crystal, symmetry, experimental value, method, calculated bandgap energy [eV]
Li2MgSnSe4, P2/m, Li2MgSnSe4 (orthorhombic): band gap = 2.62 eV, r²SCAN+rVV10, 0.4
cubic Ba₂RbIO₆, No. 225, -, DFT-HSE06, 5.0